Relaxed structures from a DFT study of interstitial Ta in InAl3As4 (P-43m)

They can include metastable forms and reference structures, such as a clean host or a free molecule. Learned potentials proposed many of the starting structures, and made any amorphous part.

A periodic cell (Al18As24In6Ta, charge -1), relaxed in HSE06 with forces of up to 0.14 eV/Å left:
49
Lattice="-5.7807 -5.7807 5.7807 -5.7807 5.7807 5.7807 -5.7807 0 -11.5614" pbc="T T T"
As -7.301 1.511 -7.285
Al -8.736 -2.844 -5.834
In -5.785 0.003 -5.777
Al -8.653 2.917 -5.775
In -11.571 0.008 -5.75
As -10.082 -4.274 -4.255
As -7.286 -1.492 -4.274
As -10.051 1.525 -4.28
As -13.057 4.267 -4.279
Al -11.582 -2.911 -2.908
Al -14.449 0.001 -2.879
Al -8.634 0.026 -2.928
Al -2.874 0.003 -2.91
Al -11.576 2.864 -2.878
Al -5.726 -2.843 -2.831
As -9.963 -1.581 -1.602
As -7.287 -4.271 -1.482
As -4.246 -1.465 -1.471
As -13.118 1.532 -1.516
As -7.282 1.529 -1.51
As -10.085 4.239 -1.472
In -11.423 -0.121 -0.151
Al -8.653 -2.916 0.01
In -17.317 -0.009 0.001
In -5.809 0.007 0.004
Al -8.681 2.868 0.017
Ta -13.012 1.434 1.445
As -10.053 -4.271 1.514
As -13.086 -1.493 1.523
As -7.296 -1.506 1.52
As -10.052 1.531 1.544
As -4.284 1.5 1.507
As -7.277 4.258 1.503
Al -11.565 -2.866 2.868
Al -5.788 -2.907 2.874
Al -8.693 0.006 2.889
Al -2.878 0.001 2.879
Al -5.787 2.879 2.904
Al -14.518 -0.042 2.96
As -7.277 -4.289 4.273
As -10.052 -1.518 4.272
As -4.316 -1.468 4.25
As -7.294 1.493 4.29
As -4.269 4.265 4.269
Al -8.673 -2.907 5.773
In -11.562 -0.015 5.764
Al -8.667 2.88 5.797
As -7.307 -1.516 7.283
As -10.061 1.486 7.282

A periodic cell (Al18As24In6Ta, charge +5), relaxed in DD-RSH-CAM:
49
Lattice="-5.7807 -5.7807 5.7807 -5.7807 5.7807 5.7807 -5.7807 0 -11.5614" pbc="T T T"
As -7.311 -1.507 -10.022
As -7.378 1.476 -7.272
Al -8.687 -2.888 -5.992
In -5.626 0.17 -5.949
Al -8.721 2.899 -5.787
As -10.097 -4.313 -4.308
As -7.247 -1.472 -4.315
As -10.101 1.515 -4.318
Al -11.788 -2.887 -2.905
Ta -8.672 -2.883 -2.892
Al -2.863 -0.001 -2.864
Al -8.676 0.207 -2.888
Al -11.567 2.898 -2.934
Al -5.782 2.897 -2.848
As -13.049 1.483 -1.578
As -7.252 -4.312 -1.469
As -10.1 -1.477 -1.463
As -4.232 -1.476 -1.459
As -7.247 1.515 -1.461
As -10.08 4.2 -1.48
In -5.755 -0.003 0.017
Al -8.624 2.9 0.009
Al -8.659 -2.886 0.213
In -11.713 0.17 0.16
As -13.045 -1.576 1.479
As -7.241 -1.472 1.537
As -9.968 1.479 1.495
As -4.292 1.518 1.499
As -7.312 4.273 1.533
As -10.082 -4.3 1.577
Al -2.942 0 2.845
Al -5.784 -2.91 2.889
Al -14.453 -0.197 2.89
Al -8.623 -0.001 2.935
Al -11.341 2.893 2.905
Al -5.786 2.869 2.888
As -10.029 -1.514 4.238
As -4.322 -1.476 4.241
As -7.302 -4.232 4.27
As -7.275 1.519 4.282
In -5.966 5.598 5.592
Al -8.701 -2.91 5.783
In -5.806 -0.002 5.757
Al -8.643 2.872 5.782
In -11.371 -0.183 5.962
As -7.329 -1.473 7.236
As -10.044 1.548 7.294
Al -8.702 -0.003 8.642
As -10.031 -1.515 10.023

A periodic cell (Al18As24In6Ta, charge +4, net moment 1 μB), relaxed in DD-RSH-CAM with forces of up to 0.16 eV/Å left:
49
Lattice="-5.7807 -5.7807 5.7807 -5.7807 5.7807 5.7807 -5.7807 0 -11.5614" pbc="T T T"
As -7.307 -1.51 -10.027
As -7.359 1.487 -7.279
Al -8.685 -2.862 -5.942
In -5.633 0.148 -5.938
Al -8.716 2.889 -5.784
As -10.115 -4.335 -4.32
As -7.206 -1.465 -4.341
As -10.091 1.503 -4.304
Al -11.746 -2.876 -2.906
Ta -8.674 -2.883 -2.888
Al -2.867 -0.006 -2.872
Al -8.668 0.152 -2.894
Al -11.572 2.887 -2.927
Al -5.78 2.889 -2.854
As -13.071 1.495 -1.561
As -7.234 -4.337 -1.459
As -4.239 -1.484 -1.466
As -7.259 1.507 -1.474
As -10.076 4.196 -1.488
As -10.128 -1.469 -1.434
In -5.758 -0.001 0.01
Al -8.63 2.892 0.009
In -11.712 0.153 0.149
Al -8.663 -2.871 0.174
As -13.054 -1.578 1.488
As -7.246 -1.475 1.53
As -9.984 1.484 1.502
As -4.287 1.515 1.502
As -7.303 4.273 1.522
As -10.068 -4.292 1.563
Al -5.783 -2.903 2.892
Al -14.453 -0.18 2.898
Al -8.633 -0.005 2.926
Al -2.929 -0.001 2.854
Al -11.385 2.916 2.889
Al -5.786 2.871 2.886
As -10.032 -1.52 4.242
As -4.315 -1.474 4.248
As -7.308 -4.234 4.263
As -7.284 1.52 4.276
In -5.939 5.635 5.62
Al -8.695 -2.907 5.785
In -5.807 0.005 5.758
Al -8.649 2.874 5.783
In -11.395 -0.14 5.927
As -7.323 -1.475 7.243
As -10.038 1.547 7.304
Al -8.699 -0.006 8.652
As -10.036 -1.521 10.03

A periodic cell (Al18As24In6Ta, charge +3, net moment 2 μB), relaxed in DD-RSH-CAM with forces of up to 0.17 eV/Å left:
49
Lattice="-5.7807 -5.7807 5.7807 -5.7807 5.7807 5.7807 -5.7807 0 -11.5614" pbc="T T T"
As -7.306 -1.486 -10
As -7.315 1.551 -7.252
Al -8.862 -2.674 -5.838
In -5.785 0.079 -5.769
Al -8.721 2.944 -5.768
As -10.034 -4.273 -4.27
As -7.288 -1.488 -4.271
As -10.094 1.547 -4.254
As -13.089 -1.454 -4.244
Al -11.619 -2.883 -2.908
Al -8.67 0.078 -2.906
Al -2.872 0.075 -2.873
Al -11.62 2.89 -2.851
Al -14.497 0.003 -2.83
Al -5.711 -2.674 -2.708
As -9.906 -1.64 -1.658
As -7.26 -4.273 -1.523
As -7.318 1.55 -1.487
As -4.191 -1.389 -1.393
As -10.155 4.219 -1.409
As -13.104 1.505 -1.339
In -11.381 -0.242 -0.193
Al -8.652 -2.893 0.046
In -5.817 0.064 0.044
Al -8.703 2.9 0.051
As -10.081 -4.229 1.54
As -7.326 -1.46 1.515
As -13.075 -1.405 1.506
Ta -13.021 1.472 1.457
As -10.221 1.508 1.514
As -4.301 1.554 1.529
As -7.337 4.299 1.53
Al -5.844 -2.884 2.888
Al -11.577 -2.833 2.933
Al -8.746 -0.001 2.916
Al -2.9 0.07 2.886
Al -5.829 2.903 2.9
Al -14.584 -0.103 3.039
As -4.388 -1.385 4.199
As -7.286 -4.239 4.337
As -10.065 -1.505 4.309
As -7.36 1.532 4.256
As -4.313 4.271 4.281
Al -8.683 -2.864 5.825
In -11.534 -0.034 5.834
In -5.854 0.071 5.798
Al -8.666 2.883 5.839
In -5.809 5.741 5.777
As -10.074 1.526 7.333

A periodic cell (Al18As24In6Ta, charge +2, net moment 3 μB), relaxed in DD-RSH-CAM with forces of up to 0.15 eV/Å left:
49
Lattice="-5.7807 -5.7807 5.7807 -5.7807 5.7807 5.7807 -5.7807 0 -11.5614" pbc="T T T"
As -7.296 -1.48 -10.007
As -7.316 1.545 -7.246
Al -8.841 -2.731 -5.871
In -5.806 0.052 -5.751
Al -8.703 2.95 -5.759
As -10.06 -4.27 -4.263
As -7.304 -1.508 -4.259
As -10.08 1.548 -4.256
As -13.091 -1.469 -4.242
Al -11.611 -2.889 -2.896
Al -8.669 0.062 -2.903
Al -2.879 0.063 -2.88
Al -11.613 2.883 -2.855
Al -5.679 -2.732 -2.734
As -9.939 -1.61 -1.626
As -7.273 -4.269 -1.503
As -7.311 1.551 -1.497
As -4.211 -1.391 -1.399
As -13.121 1.52 -1.401
As -10.157 4.218 -1.405
In -11.4 -0.167 -0.174
Al -8.663 -2.895 0.037
In -5.824 0.062 0.044
Al -8.697 2.89 0.045
As -10.085 -4.236 1.534
As -7.329 -1.466 1.518
As -13.09 -1.399 1.527
Ta -13.043 1.482 1.479
As -10.158 1.52 1.535
As -4.301 1.551 1.529
As -7.326 4.298 1.521
Al -5.836 -2.878 2.885
Al -11.579 -2.83 2.916
Al -8.728 0.009 2.922
Al -2.901 0.062 2.891
Al -5.822 2.91 2.905
Al -14.599 -0.085 3.048
As -4.387 -1.389 4.216
As -7.291 -4.243 4.319
As -10.065 -1.503 4.302
As -7.343 1.537 4.274
As -4.304 4.275 4.285
Al -8.684 -2.867 5.816
In -11.543 -0.018 5.815
In -5.847 0.066 5.813
Al -8.668 2.899 5.836
In -5.799 5.761 5.777
As -10.076 1.527 7.321
Al -8.715 0.007 8.717

A periodic cell (Al18As24In6Ta, charge +1, net moment 2 μB), relaxed in DD-RSH-CAM with forces of up to 0.15 eV/Å left:
49
Lattice="-5.7807 -5.7807 5.7807 -5.7807 5.7807 5.7807 -5.7807 0 -11.5614" pbc="T T T"
As -7.278 -1.492 -10.034
As -7.296 1.518 -7.276
Al -8.813 -2.756 -5.887
In -5.803 0.018 -5.753
Al -8.691 2.901 -5.786
In -11.542 5.769 -5.775
As -10.046 -4.24 -4.275
As -7.298 -1.54 -4.264
As -10.076 1.526 -4.266
Al -11.596 -2.89 -2.911
Al -8.655 0.037 -2.913
Al -2.858 0.044 -2.888
Al -11.589 2.886 -2.862
Al -5.673 -2.755 -2.751
Al -14.469 0.015 -2.848
As -9.954 -1.598 -1.61
As -7.265 -4.243 -1.51
As -7.304 1.532 -1.494
As -4.208 -1.398 -1.413
As -13.109 1.54 -1.427
As -10.117 4.246 -1.443
In -11.453 -0.21 -0.127
Al -8.652 -2.896 0.026
In -5.819 0.043 0.041
Al -8.695 2.893 0.028
As -10.058 -4.265 1.518
As -13.101 -1.531 1.539
As -7.323 -1.475 1.526
Ta -13.031 1.452 1.467
As -10.143 1.542 1.524
As -4.29 1.539 1.517
As -7.301 4.286 1.51
Al -11.554 -2.88 2.908
Al -5.815 -2.886 2.878
Al -8.733 0.019 2.897
Al -2.884 0.042 2.869
Al -5.804 2.903 2.901
Al -14.519 -0.107 2.971
As -4.368 -1.396 4.21
As -7.27 -4.258 4.309
As -10.061 -1.506 4.285
As -7.333 1.525 4.267
As -4.283 4.271 4.277
Al -8.678 -2.877 5.794
In -11.554 -0.011 5.784
In -5.84 0.049 5.803
Al -8.664 2.893 5.821
As -7.315 -1.48 7.304
As -10.067 1.51 7.305

A periodic cell (Al18As24In6Ta, net moment 1 μB), relaxed in DD-RSH-CAM with forces of up to 0.13 eV/Å left:
49
Lattice="-5.7807 -5.7807 5.7807 -5.7807 5.7807 5.7807 -5.7807 0 -11.5614" pbc="T T T"
As -7.298 -1.5 -10.041
As -7.297 1.531 -7.284
Al -8.75 -2.754 -5.826
In -5.796 0.038 -5.759
Al -8.683 2.91 -5.776
In -11.541 5.767 -5.759
As -10.052 -4.257 -4.259
As -7.309 -1.454 -4.251
As -10.089 1.545 -4.261
Al -11.585 -2.886 -2.919
Al -14.458 0.009 -2.856
Al -2.87 0.034 -2.89
Al -8.668 0.064 -2.899
Al -11.611 2.886 -2.853
Al -5.727 -2.752 -2.822
As -9.961 -1.583 -1.601
As -7.278 -4.259 -1.516
As -7.304 1.549 -1.482
As -4.235 -1.429 -1.446
As -13.12 1.529 -1.445
As -10.12 4.246 -1.442
In -11.452 -0.181 -0.122
Al -8.635 -2.893 0.012
In -5.818 0.031 0.023
Al -8.703 2.894 0.044
As -10.046 -4.25 1.516
As -13.101 -1.512 1.538
As -7.301 -1.49 1.531
Ta -13.036 1.462 1.469
As -10.117 1.532 1.535
As -4.294 1.526 1.515
As -7.295 4.281 1.517
Al -11.562 -2.871 2.897
Al -5.799 -2.897 2.887
Al -8.719 0.012 2.886
Al -2.889 0.032 2.882
Al -5.802 2.895 2.908
Al -14.525 -0.102 2.967
As -4.339 -1.43 4.24
As -7.271 -4.272 4.305
As -10.058 -1.508 4.282
As -7.324 1.512 4.278
As -4.283 4.274 4.278
Al -8.679 -2.889 5.788
In -11.569 -0.011 5.772
In -5.82 0.036 5.808
Al -8.677 2.887 5.809
As -7.315 -1.491 7.293
As -10.07 1.497 7.297

A periodic cell (Al18As24In6Ta, charge -1), relaxed in DD-RSH-CAM with forces of up to 0.13 eV/Å left:
49
Lattice="-5.7807 -5.7807 5.7807 -5.7807 5.7807 5.7807 -5.7807 0 -11.5614" pbc="T T T"
As -7.302 1.512 -7.284
Al -8.741 -2.84 -5.835
In -5.785 0.002 -5.777
Al -8.65 2.921 -5.774
In -11.571 0.009 -5.749
As -10.078 -4.272 -4.252
As -7.287 -1.497 -4.274
As -10.048 1.528 -4.28
As -13.056 4.266 -4.278
Al -11.582 -2.912 -2.908
Al -14.447 0.001 -2.877
Al -8.632 0.026 -2.93
Al -2.873 0.003 -2.911
Al -11.577 2.86 -2.877
Al -5.725 -2.838 -2.825
As -9.955 -1.588 -1.61
As -7.288 -4.27 -1.486
As -4.241 -1.463 -1.468
As -13.116 1.529 -1.506
As -7.282 1.532 -1.513
As -10.087 4.232 -1.47
In -11.416 -0.126 -0.159
Al -8.652 -2.917 0.01
In -17.315 -0.008 0.002
In -5.811 0.008 0.003
Al -8.682 2.864 0.019
As -10.054 -4.27 1.515
As -13.083 -1.481 1.52
As -7.298 -1.507 1.519
Ta -13.019 1.441 1.452
As -10.062 1.528 1.541
As -4.284 1.5 1.506
As -7.278 4.257 1.502
Al -11.566 -2.862 2.865
Al -5.79 -2.908 2.872
Al -8.695 0.006 2.886
Al -2.877 0.002 2.878
Al -5.786 2.879 2.904
Al -14.523 -0.044 2.965
As -4.319 -1.466 4.246
As -7.276 -4.29 4.275
As -10.052 -1.519 4.271
As -7.295 1.492 4.288
As -4.268 4.265 4.268
Al -8.673 -2.907 5.773
In -11.563 -0.015 5.763
Al -8.665 2.878 5.799
As -7.307 -1.517 7.284
As -10.06 1.485 7.284
